Calculated properties

At the B2GP-PLYP-D3(BJ)//ωB97X-D3(BJ) level, the gas-phase dissociative electron attachment e⁻ + SiH(OEt) → SiH⁻ + OEt (remark: not checked against measurements; a structure keeps a stray imaginary mode) shows a thermodynamic energy threshold E_thr at 0 K of 3.50 eV.
According to PBE0-D3(BJ)//ωB97X-D3(BJ), the gas-phase ion-pair formation e⁻ + SiF4(thf) → SiF3(thf)⁺ + F⁻ + e⁻ (thf: tetrahydrofuran) (remark: not checked against measurements) has a thermodynamic energy threshold E_thr at 0 K of 8.45 eV.
At the r2SCAN-D4//ωB97X-D3(BJ) level, the gas-phase dissociative electron attachment e⁻ + ZnH(OiPr) → Zn(OiPr)⁻ + H (remark: not checked against measurements) shows a thermodynamic energy threshold E_thr at 0 K of 1.73 eV.
At the B2GP-PLYP-D3(BJ)//ωB97X-D3(BJ) level, the gas-phase dissociative electron attachment e⁻ + ReO2Cl3 → ReO2Cl2 + Cl⁻ (remark: not checked against measurements) shows a thermodynamic energy threshold E_thr at 0 K of -1.35 eV.
At the PBE0-D3(BJ)//ωB97X-D3(BJ) level, electron-attachment-induced dissociation of gaseous BCl₂(NSi₂H₆) into Cl and isomerized BCl(NSi₂H₆)⁻ (remark: not checked against measurements) shows a thermodynamic energy threshold E_thr at 0 K of 2.46 eV.
According to CCSD(T)//ωB97X-D3(BJ), the electron-attachment-induced fragmentation of vapor-phase SeO(OH) into Se(OH)⁻ and neutral O (remark: not checked against measurements) has a thermodynamic energy threshold E_thr at 0 K of 2.33 eV.
At the ωB97M-V//ωB97X-D3(BJ) level, the gas-phase dissociative electron attachment e⁻ + GeMe2(NH2) → GeMe2 + NH2⁻ (remark: not checked against measurements; a structure keeps a stray imaginary mode) shows a thermodynamic energy threshold E_thr at 0 K of 1.80 eV.
According to PBE0-D3(BJ)//ωB97X-D3(BJ), the gas-phase dissociative electron attachment e⁻ + GeCl3(OtBu) → GeCl3 + OtBu⁻ (remark: not checked against measurements) has a thermodynamic energy threshold E_thr at 0 K of 1.83 eV.
According to B2GP-PLYP-D3(BJ)//ωB97X-D3(BJ), the gas-phase dissociative ionization e⁻ + Zr(SH)4 → Zr(SH)3 + SH⁺ + 2 e⁻ (remark: not checked against measurements) has a thermodynamic energy threshold E_thr at 0 K of 14.21 eV.
According to B2GP-PLYP-D3(BJ)//ωB97X-D3(BJ), e + RhBr(CO)₂ → CO + RhBr(CO)+ + 2e (dissociative ionization, gas phase) (remark: not checked against measurements) has a thermodynamic energy threshold E_thr at 0 K of 11.14 eV.
According to r2SCAN-D4//ωB97X-D3(BJ), the gas-phase dissociative ionization e⁻ + HfBr4 → HfBr3 + Br⁺ + 2 e⁻ (remark: not checked against measurements) has a thermodynamic energy threshold E_thr at 0 K of 16.38 eV.
According to CCSD(T)//ωB97X-D3(BJ), the gas-phase dissociative ionization e⁻ + CH2(SiMe3)2 → CH2SiMe3⁺ (rearranged) + SiMe3 + 2 e⁻ (parent molecule: bis(trimethylsilyl)methane) (remark: not checked against measurements) has a thermodynamic energy threshold E_thr at 0 K of 10.48 eV.
At the ωB97M-V//ωB97X-D3(BJ) level, the gas-phase dissociative electron attachment e⁻ + SbCl2(NHMe) → SbCl2 + NHMe⁻ (remark: not checked against measurements) shows a thermodynamic energy threshold E_thr at 0 K of 2.23 eV.
According to B2GP-PLYP-D3(BJ)//ωB97X-D3(BJ), dissociative ionization of gas-phase MoCl₂(NH₂) by electron impact to give MoCl(NH₂)⁺ + Cl + 2e⁻ (remark: not checked against measurements) has a thermodynamic energy threshold E_thr at 0 K of 11.87 eV.
At the PBE0-D3(BJ)//ωB97X-D3(BJ) level, the gas-phase electron-impact dissociative ionization MoCl₂ + e⁻ → Cl⁺ + MoCl + 2e⁻ (remark: not checked against measurements) shows a thermodynamic energy threshold E_thr at 0 K of 16.87 eV.
According to CCSD(T)//ωB97X-D3(BJ), the gas-phase dissociative electron attachment e⁻ + Bi(vinyl)3 → Bi(vinyl)2 + C2H3⁻ (remark: not checked against measurements) has a thermodynamic energy threshold E_thr at 0 K of 1.74 eV.